SCAN gives tetragonal ordered Sc0.5Al0.5N (No. 123) (+2.4% biaxial strain in the (001) plane) a strain-induced change in total energy of 15.36 meV/atom and a mean in-plane stress (negative in compression) of 9.814 GPa. HSE06 predicts that In2AlGaP2Sb2 (Cm) (-2.4% biaxial strain in the (010) plane) has a first-shell Sb bond distance (max.) of 2.786 angstrom and a (010) out-of-plane strain of 1.602 %. PBEsol gives cubic RbLiO (No. 216) a min. optical phonon freq. at Γ (imag. as negative) of 95.02 cm-1, a one-third of the trace of the high-frequency dielectric tensor of 3.562, a strong optical absorption onset E_onset at 10 μm⁻¹ of 2.998 eV, a reflectivity R(λ = 589 nm) of 13.17 %, a RI at 589 nm of 2.139 and a 589 nm extinction coefficient of 0.000. r2SCAN gives Hg3ZnTe4 (I-42m) a min. optical phonon freq. at Γ (imag. as negative) of 20.29 cm-1. r2SCAN gives tetragonal TaPt6Al (No. 123) a cell volume per atom of 15.2 Å3/atom. r2SCAN50 gives hexagonal Cs3P (No. 191) a calculated Eg (direct) of 1.017 eV. r2SCAN gives Ca2SbF (Pmmn) a ρ of 3.618 g/cm3, a ⟨dNN⟩ of 2.761 angstrom, a unit-cell parameter a of 4.230 angstrom, a cell length b of 4.491 angstrom, a unit-cell edge length c of 10.68 angstrom and a ⟨d⟩ from the Sb site to its 7 NNs of 3.175 angstrom. r2SCAN predicts that monoclinic CoZnSi (No. 11) (on the lattice of CoAlSi) has a DOS within ~0.2 eV of EF of 0.409 states/eV per atom.